First-principles data

Compound & Space group & Method & Remark & Formation enthalpy [eV/atom] \\
\hline
Sc3In2N5 & R-3m & DFT (PBE) & doubtful: it includes the strain energy of another functional's geometry & -1.0 \\
Ho2Mn6Fe11 & R-3m & DFT (PBE) & - & 0.0 \\